First-principles data

formula	symmetry	case	functional	result
monoclinic InGaAlAs3	Cm	+0.5% uniaxial strain parallel to [001]	SevenNet-l3i5 (machine-learned potential)	E_strain 0.106 meV/atom; longitudinal stress in uniaxial tension (+) or compression (−) 0.266 GPa
trigonal Sr2CaO3	P-3m1	+2.4% (0001) biaxial strain, out-of-plane dimension fixed	rigid-ion Morse (force field)	E_strain 10.52 meV/atom; mean in-plane stress (negative in compression) 4.200 GPa
cubic Ca6N2SbAs	Fm-3m	ε_biax = +1.2% in the (110) plane	DFT-PBE	E_strain 2.629 meV/atom; mean in-plane stress (negative in compression) 1.608 GPa
GeSi5C6	P3m1	-1.5% biaxial strain in the (0001) plane	DFT-PBEsol	E_strain 9.002 meV/atom; mean in-plane stress (negative in compression) -9.178 GPa